DFT results

Compound, Space group, Case, Method, Remark, Result
Pd2CuAl3, P-3m1, -, DFT-PBEsol, -, "density of states within about 0.2 eV of the Fermi level 0.212 states/eV per atom; Drude plasma energy (mean over directions) 6.753 eV; Drude plasma energy (in the basal plane) 7.202 eV; Drude plasma energy (along c) 5.752 eV; resistivity times mean free path, ρλ (mean over directions) 11.72 10⁻¹⁶ Ω m²; resistivity times mean free path, ρλ (in the basal plane) 10.33 10⁻¹⁶ Ω m²"
Ti5W4, P-3m1, -, DFT-PBEsol, -, density of states within about 0.2 eV of the Fermi level 1.388 states/eV per atom; shear modulus (Hill average) 44.52 GPa; Young's modulus (Hill average) 123.3 GPa; elastic constant C11 238.0 GPa; elastic constant C12 120.0 GPa; elastic constant C13 164.6 GPa
Hf2MnVPt4, Cmmm, same cell size and shape as Mo2MnVPt4, r2SCAN+rVV10, -, density of states within about 0.2 eV of the Fermi level 0.528 states/eV per atom; spin polarisation near the Fermi level -19.41 %; largest spin moment on one atom 3.649 μB
YScF6, Fm-3m, -, PET-MAD-S 1.6 (machine-learned potential), -, energy of formation -4.35 eV/atom
BeHgZn2Te4, I-4, -, PET-OMat-S (machine-learned potential), without LO-TO splitting, top optical phonon 406 cm-1
CdI2-type HfS2, -, external pressure of 8 GPa, optB88-vdW, -, calculated smallest direct gap 1.491 eV
InN, F-43m, -1% uniaxial strain along [110], DFT-PBEsol, -, "energy relative to the unstrained cell 0.765 meV/atom; uniaxial stress, positive in tension -1.459 GPa"
HfTaNb2C2, P3m1, -, DFT-r2SCAN, -, density 10.86 g/cm³; mean distance to the nearest neighbour 2.210 Å; lattice constant a 3.156 Å; lattice constant c 10.09 Å; mean distance from the Hf site to its 3 nearest neighbours 2.273 Å